## an O vacancy with added H near the interface of SiO2 on Si(001), 5.3 Å into the amorphous SiO2 from interface 1
r²SCAN results
remark: one site in one model; the defect moves or rebonds away from this site; not checked against measurements
binding energy of H relative to an interstitial H 2.3 Å into the amorphous SiO₂, EF at the conduction-band minimum of Si (positive = bound): -0.14 eV